{"compound": "CrLiSe2", "space_group": "R-3m", "system": "(11-20)-oriented surface, film thickness 14.6 Å", "method": "HISS", "E_vac − E_VBM [eV]": 5.69}
{"compound": "Fe4Bi2SO8", "space_group": "Pm", "system": "middle pair", "method": "SevenNet-0 (machine-learned potential)", "remark": "not the ground state", "defect–defect interaction energy (negative if attractive) [eV]": -0.668}
{"compound": "Zr3NO", "space_group": "R-3", "system": "(0001)-oriented surface, film thickness 10.4 Å", "method": "SOGGA", "DOS within ~0.2 eV of EF [states/eV per atom]": 0.660}
{"compound": "akimotoite (MgSiO3)", "space_group": "R-3", "system": "Cr substituting for Mg, 1 in 8", "measured": "undoped MgSiO3 (enstatite, Pbca): band gap 8.8 eV (300 K, normal-incidence specular reflectance)", "method": "DFT (r2SCAN)", "remark": "doubtful: the run may have ended in a false, metastable or unconverged electronic or spin state", "calculated largest energy gap near the Fermi level [eV]": 2.504, "calculated HOMO-LUMO gap [eV]": 0.000}
{"compound": "Cu6Au5Ni", "space_group": "Cmmm", "method": "hybrid DFT (HSE06)", "DOS within ~0.4 eV of EF [states/eV per atom]": 0.207}
{"compound": "CaAsSe3", "space_group": "P1", "method": "DFT (PBEsol)", "calculated largest energy gap near the Fermi level [eV]": 0.842, "calculated HOMO-LUMO gap [eV]": 0.842}
{"compound": "Ti2InS", "space_group": "R3m", "system": "(11-20) surface, 6.7 Å film", "method": "DFT (PBEsol)", "surface energy γ [J m-2]": 1.38}
{"compound": "Cu3AgHg2Si2S8", "space_group": "P1", "method": "DFT (r2SCAN)", "ΔE_mix vs. Pmn21 Cu2HgSiS4 and Pmn21 Ag2HgSiS4 [meV/atom]": 6.027}
{"compound": "FeCaSrBaO6", "space_group": "F-43m", "system": "neutral point defect H_i, 30-atom supercell", "method": "DFT (r2SCAN)", "DOS within ~0.4 eV of EF [states/eV per atom]": 0.284, "spin polarization near the Fermi level [%]": -80.41, "net μ_spin per cell [Bohr magnetons]": 11, "maximum atom-resolved spin moment [Bohr magnetons]": 2.417}
{"compound": "4Hb-TaS2", "space_group": "P63/mmc", "system": "Zn substituting for Ta (site 2 of 2), 1 in 12", "method": "BEEF-vdW", "remark": "doubtful: it includes the strain energy of another functional's geometry", "energy of substitution [eV]": 3.42}
{"compound": "BaPbHf2O6", "space_group": "Imm2", "method": "DFT (LDA)", "remark": "doubtful", "electron effective mass [mₑ]": 0.41}
{"compound": "UBC", "space_group": "Cmcm", "system": "(1 0 0)-oriented surface, film thickness 5.4 Å", "method": "SG4", "DOS within ~0.2 eV of EF [states/eV per atom]": 1.397}
{"compound": "AlCu2Ni", "space_group": "P4/mmm", "system": "point defect Zn_Al, Zn doping level: 25%", "method": "DFT (r2SCAN)", "DOS within ~0.4 eV of EF [states/eV per atom]": 0.361}
{"compound": "GdSi", "space_group": "Pnma", "system": "(0 1 0)-oriented surface, film thickness 3.8 Å", "method": "HISS", "calculated energy band gap [eV]": 0.20}
{"compound": "VFeSb", "space_group": "P63/mmc", "system": "(11-20) surface, 8.7 Å film", "method": "DFT (r2SCAN)", "remark": "doubtful", "DOS within ~0.2 eV of EF [states/eV per atom]": 0.882, "spin polarization near the Fermi level [%]": -35.88, "maximum atom-resolved spin moment [Bohr magnetons]": 2.881}
{"compound": "AlZn2AgSe4", "space_group": "Fmm2", "method": "hybrid DFT (HSE06)", "hole effective mass (harmonic mean over directions) [mₑ]": 0.414}
{"compound": "Ag12Zn3Sn", "space_group": "P4/mmm", "system": "neutral Zn-on-Ag antisite (site 5 of 5), 32-atom cell", "method": "DFT (PBEsol)", "DOS within ~0.4 eV of EF [states/eV per atom]": 0.279}
{"compound": "Zn3Si3WO12", "space_group": "R3", "system": "point defect Hg_Zn, 1/6 substitution", "method": "hybrid DFT (HSE06)", "calculated largest energy gap near the Fermi level [eV]": 4.694, "calculated HOMO-LUMO gap [eV]": 4.694}
{"compound": "Al3Co3Nb2TaLi3", "space_group": "Imm2", "method": "WC", "remark": "doubtful", "hole effective mass (harmonic mean over directions) [mₑ]": 0.384}
{"compound": "In3ZnAu2Y2Ca", "space_group": "Imm2", "method": "DFT (PBEsol)", "enthalpy of formation [eV atom⁻¹]": -0.68}
{"compound": "IrYCa", "system": "(110) slab, thickness ≈ 7 Å, Mg substituted for the outermost Ca", "method": "DFT (PBEsol)", "DOS within ~0.2 eV of EF [states/eV per atom]": 0.470}
{"compound": "Ca2NH", "space_group": "R-3m", "system": "(11-20)-oriented surface, film thickness 14.1 Å", "method": "DFT (r2SCAN)", "electron affinity [eV]": 1.38}
{"compound": "Ti6CSb2", "space_group": "Fm-3m", "system": "(1 0 1)-oriented surface, film thickness 14.3 Å", "method": "DFT (PBEsol)", "surface energy γ [J m-2]": 1.52}
{"compound": "InGa3S4", "space_group": "Cm", "method": "MACE-MPA-0+D3(BJ) (machine-learned potential)", "bulk modulus K [GPa]": 33}
{"compound": "weberite CrNiNa2F7", "system": "neutral point defect V_F (next to 1 Cr and 1 Ni), vs. pure elements, 44 atoms/cell", "method": "DFT (r2SCAN)", "remark": "not the ground state", "E_f [eV]": 5.46}
{"compound": "U2SbN2", "space_group": "P-3m1", "system": "Se substituting for Sb, 1 in 6", "method": "hybrid DFT (HSE06)", "net μ_spin per cell [Bohr magnetons]": 19.45, "maximum atom-resolved spin moment [Bohr magnetons]": 1.412}
{"compound": "CoRu2Mn3As3", "space_group": "Amm2", "method": "MACE-MPA-0 (machine-learned potential)", "lowest optical phonon frequency at Γ (imaginary shown as negative) [cm⁻¹]": 93.99}
{"compound": "ZnAg2Si2", "space_group": "C2/m", "method": "rev-vdW-DF2", "DOS within ~0.4 eV of EF [states/eV per atom]": 0.322}
{"compound": "Fe6Co5Pt", "space_group": "P-3m1", "system": "Ru substituting for Fe (next to 8 Co and 6 Fe), 1 in 18", "method": "DFT (r2SCAN)", "lattice parameter along the a axis [Å]": 4.080, "unit cell dimension c [Å]": 10.01, "avg. dopant–NN distance (14 neighbors) [Å]": 2.668, "relative change in volume per atom [%]": 0.681}
{"compound": "Ga3PtY3", "space_group": "P-1", "system": "point defect Ge_Ga (next to 1 Ga and 3 Pt), 1/12 substitution", "method": "DFT (PBEsol)", "DOS within ~0.4 eV of EF [states/eV per atom]": 0.685}
{"compound": "NiCoHfSi3", "space_group": "R3m", "system": "neutral point defect V_Si (next to 3 Co and 1 Ni), 24-atom supercell", "method": "MS0", "DOS within ~0.4 eV of EF [states/eV per atom]": 0.463}
{"compound": "zinc-blende AlAs", "system": "point defect Cu_Al, 1/16 substitution", "method": "r2SCANh", "remark": "doubtful", "net μ_spin per cell [Bohr magnetons]": 0.249, "maximum atom-resolved spin moment [Bohr magnetons]": 0.041}